First-principles data

Within LDA, ordered ZnS0.5Se0.5 (P-4m2, tetragonal) (under biaxial strain of +4.5% in the (001) plane) is found to have a calculated smallest direct gap of 1.158 eV.
ordered ZnSe0.5Te0.5 (P-4m2, tetragonal) was studied in WC, where its calculated smallest direct gap equals 0.870 eV. Experimentally, ZnSe0.5Te0.5 (alloy, F-43m) has a band gap of 2.3 eV.